Calculated properties

compound; symmetry; functional; density of states within about 0.2 eV of the Fermi level [states/eV per atom]
Ti₂S; P6₃/mmc, no. 194; AM05; 0.700